First-principles data

LAK on r²SCAN geometries predicts that an O atom (bonded to 2 Ga and 1 Zn; 3.34 Å from the defect) at an O vacancy (charge 0; the missing O was bonded to 2 Ga and 1 Zn; nearest metals Ga at 1.6 Å, Ga at 1.7 Å, Zn at 1.8 Å, Ga at 3.7 Å and Zn at 3.9 Å) in amorphous In-Ga-Zn oxide (In:Ga:Zn = 1:3:2) (remark: such values missed their lab check; a learned potential made the glass) has a quadrupole coupling C_Q of ¹⁷O of 5.11 MHz. HSE06 on r²SCAN geometries gives an O atom (neighbours Ga at 1.91 Å (which has 4 O), In at 2.14 Å (5 O), In at 2.25 Å (6 O), In at 2.38 Å (5 O); 2.7 Å from the defect) at an O vacancy holding one H (charge +1; as H on metal; the missing O was bonded to 2 In and 1 Ga; nearest metals Ga at 1.8 Å, In at 2.3 Å, In at 2.4 Å, Ga at 3.3 Å and In at 3.4 Å) in amorphous InGaZnO4 of low density (5.24 g/cm³) (remark: such values missed their lab check; a learned potential made the glass) a quadrupole coupling C_Q of ¹⁷O of 3.67 MHz and a field-gradient asymmetry η of 0.65.